Computed values

HfSn2S4Se2 (Cm) by r2SCAN+D3(BJ) (remark: without LO-TO splitting) -> top zone-centre optical mode 329 cm^-1
TiCu4Te4 (#121), [110] axis strained uniaxially by +1.5% by PBEsol -> lowest ω_opt(Γ) (< 0 if imaginary) 61.77 cm^-1
MoIr (P4/mmm) by PBEsol -> basal-plane ρλ 6.795 10⁻¹⁶ Ω m², out-of-plane (c-axis) ρλ product 8.609 10⁻¹⁶ Ω m²
Zr3MoIn2C2 (P3m1) by PBEsol -> electronic density of states near the Fermi level (within about 0.2 eV) 0.337 states/eV per atom, G_VRH 91.77 GPa, Hill Young's modulus E_H 226.1 GPa, second-order elastic constant C11 264.1 GPa, second-order elastic constant C12 66.26 GPa, second-order elastic constant C13 89.09 GPa
Cd5MgS4Te2 (P3m1) by PET-OMat-S (machine-learned potential) -> ΔE_f -0.67 eV atom⁻¹
Ti2InAl (P4/mmm) by r2SCAN -> ρ_ab (phonon-limited, 300 K) 14.37 uOhm cm, phonon-induced electrical resistivity in the c direction at 300 K 73.54 uOhm cm, electron-phonon coupling constant λ 0.295, electronic MFP λ_e (T = 300 K) 6.390 nm
CeNaS2 (#166), fixed NaCeSe2 cell by LDA -> theoretical band gap 0.00 eV
VTlCs2Se4 (#121), [110] axis strained uniaxially by -1.5% by HSE06 -> theoretical band gap 2.57 eV
FeBa2SbO6 (#225) by PET-OMat-S (machine-learned potential) (remark: not the ground state) -> lowest ω_opt(Γ) (< 0 if imaginary) 121.2 cm^-1
VNb2HfN4 (#156) by PBEsol -> K_0 318 GPa
Al2InNAs2 (#156) by PBEsol (remark: without LO-TO splitting) -> top zone-centre optical mode 668 cm^-1
Ir2CoSi6 (#164) by TM -> electronic density of states near the Fermi level (within about 0.2 eV) 0.329 states/eV per atom
In4As3P (Pm-3m) by LDA -> electronic density of states near the Fermi level (within about 0.4 eV) 0.488 states/eV per atom, enthalpy of mixing ΔH_mix from the Fm-3m end members InP and InAs 8.972 meV/atom
CoCr3Nb2 (#166) by HSE06 -> ΔE_f 0.66 eV atom⁻¹
CdMgSTe (#25), (001) in-plane biaxial strain of -3% by HSE06 -> theoretical band gap 1.71 eV
ordered InP0.625Sb0.375 (#6) by r2SCAN -> theoretical band gap 0.00 eV